Calculated properties

ωB97M-V//ωB97X-D3(BJ) gives dissociative ionization of gaseous WF2Cl2 into WFCl2 + F⁺ + 2 e⁻ by electron impact (remark: not checked against measurements) a reaction threshold energy from thermochemistry at 0 K of 22.46 eV.
ωB97M(2) with measured sublimation enthalpies predicts that the reaction Ru(CH2CHCHCH2)(CO)3(g) + 3 CH3OH(g) → Ru(s) + CH2CHCHCH2(g) + 6 HCHO(g) (remark: the same calculation in ωB97M-V missed its lab check) has a ΔH(298 K) of reaction of 5.20 eV.
ωB97M-V/SMD//B3LYP-D4 predicts that the fourth transition state in the aqueous cleavage of the Si-O bond of SiF3-OSiH3 (a cluster model of SiO2) by OH⁻ (3 further explicit waters, etchant at 1 mol/L, associative path; at this point: Si-O breaks) has a Wiberg bond index of the Si–O bond to the leaving group of 0.18, a net atomic charge of the silicon centre from intrinsic atomic orbitals of 1.96 e and a leaving-oxygen IAO charge of -0.87 e.
RPBE + Boltzmann transport with electron-phonon scattering predicts that Mg2Rh [I4/mmm] (remark: the same calculation in r2SCAN missed its lab check on Hall coefficients for a constant mean free path) has a 295 K ordinary Hall coeff. (low field, B along a, − for electrons, + for holes) of 0.479 ×10⁻¹⁰ m³/C, an ordinary Hall coefficient R_0 in the low-field limit (T = 295 K, H ∥ c, negative for electrons) of 3.01 ×10⁻¹⁰ m³/C, an ordinary Hall coefficient R_0 in the weak-field limit at 295 K, averaged over directions (negative for electron-like carriers) of 1.32 ×10⁻¹⁰ m³/C and a μ_Hall (295 K, e-ph scattering only, from direction-averaged quantities) of 20 cm² V⁻¹ s⁻¹.
RPBE//rev-vdW-DF2 gives the dissociation of SiH3N(C(CH3)(NCH3))(CH3)* into Me-amd* and SiH3* on Ru/Si-terminated RuSi(110) (CsCl structure) (Me-amd: N,N'-dimethylacetamidinate) (remark: it probably has a faster way to split) a reaction barrier measured from the adsorbed reactant of 0.90 eV and an energy of the activated complex relative to the reactant in the gas phase of 0.14 eV.
PBEsol on r2SCAN+rVV10 geometries predicts that polar o-HfO2 (011) (bulk Pmn2_1, free-standing slab, 8 cation layers) (indexed on a 3.4 × 5.1 × 3.8 Å cell, bare, faces named by its polarization as cut) (remark: not checked against measurements) has a bulk energy difference ΔE, parent phase minus monoclinic (P21/c) phase of 115.1 meV per cation.
transition-state theory with Eckart tunneling on PBE0-D3(BJ)//ωB97X-D3(BJ) predicts that the exchange reaction SnCl4(g) + SiH2I2(g) → SnCl3I(g) + SiH2ClI(g) (remark: not checked against measurements) has a log10 of the high-pressure-limit rate constant (cm³ molecule⁻¹ s⁻¹) at 100 °C of -27.0, a log10 of the high-pressure-limit rate constant (cm³ molecule⁻¹ s⁻¹) at 200 °C of -24.5, a log10 of the high-pressure-limit rate constant (cm³ molecule⁻¹ s⁻¹) at 300 °C of -22.8 and a log10 of the high-pressure-limit rate constant (cm³ molecule⁻¹ s⁻¹) at 400 °C of -21.5.
r2SCAN ΔSCF predicts that Tc on Al's site in wurtzite AlN [P63mc] (charge 0, atom: N with 3 Al at 1.87 to 1.88 Å and 1 Tc at 1.99 Å, 2.0 Å from the defect) (remark: such values missed their lab check) has a change in nitrogen 1s binding energy from its perfect-crystal value of -0.05 eV, an initial-state component of the nitrogen 1s XPS chemical shift, referenced to the defect-free host of 0.32 eV and a final-state term of the N 1s CLS (referenced to the defect-free bulk) of -0.37 eV.